Y3TcO7 (Amm2, no. 38) | DFT-r2SCAN | formation energy per atom -3.2 eV/atom
MnFe7 (I4/mmm, no. 139) | DFT-r2SCAN | formation energy per atom 0.1 eV/atom
ordered CuIn0.5Al0.5Se2 (I-4, no. 82) | DFT-r2SCAN | formation energy per atom -0.7 eV/atom
ZrNb2C2 (C2/c) | DFT-r2SCAN | formation energy per atom -0.7 eV/atom